Computed values

harmonic transition-state theory on optB88-vdW//rev-vdW-DF2 gives (CH$_{3}$)$_{3}$CN elimination from Mo((CH$_{3}$)$_{3}$CN)2(N(CH$_{3}$)$_{2}$)2* to Mo((CH$_{3}$)$_{3}$CN)(N(CH$_{3}$)$_{2}$)2* + (CH$_{3}$)$_{3}$CN* on Mo(321) with a CH$_{3}$ precoverage of 5.4 per nm² (cell cross-section 1.67 nm^2) (remark: the same calculation in rev-vdW-DF2 missed its lab check on clean surfaces' barriers; the barrier may be far too high, as the path may not begin at the reactant's lowest pose; the layer rearranges into a higher form than its reference, and a lower one may exist; the search may have missed a lower arrangement of the layer; no saddle was found on the path; may be too fast, as any rise to the separated fragments isn't counted) a log10 of the reactive sticking coefficient at 300 °C, neglecting site blocking by the layer of -3.9.
harmonic transition-state theory on rev-vdW-DF2 gives the reaction Cu(hfac)(cod)* → Cu(CF3C(O)CC(CF3)O)(cod)* + H* on Al-terminated θ-CuAl2(001) precovered with 3.8 CH3 per nm² (1.83 nm² cell, cod: 1,5-cyclooctadiene, hfac: hexafluoroacetylacetonate) (remark: this method missed its lab check on clean surfaces' barriers; the surface itself rearranges; the search may have missed a lower arrangement of the layer; may be too fast, as any rise to the separated fragments isn't counted) a log10 of the reactive sticking coefficient at 300 °C, neglecting site blocking by the layer of 0.0.
harmonic transition-state theory on rev-vdW-DF2 gives the dissociation of adsorbed RhCl(CO)$_{2}$ into adsorbed Rh(CO)$_{2}$ and adsorbed Cl on the Si-terminated (011) surface of MnP-type RhSi (b < a < c setting) precovered with 20.2 Rh per nm² (cell cross-section 1.58 nm^2) (remark: this method missed its lab check on clean surfaces' barriers; the surface itself rearranges; may be too fast, as any rise to the separated fragments isn't counted) a log10 of the probability of reaction per surface impingement from the gas at 300 °C of 0.0.
harmonic transition-state theory on optB88-vdW//rev-vdW-DF2 predicts that the reaction HI* → H* + I* on Rh(111) precovered with 2.5 Me-amd per nm² (1.57 nm² cell, Me-amd: N,N'-dimethylacetamidinate) (remark: the same calculation in rev-vdW-DF2 missed its lab check on clean surfaces' barriers; any barrier to entering the layer is left out; the saddle is mainly another motion than the bond's breaking) has a log10 of the reactive sticking coefficient at 300 °C, neglecting site blocking by the layer of 0.0.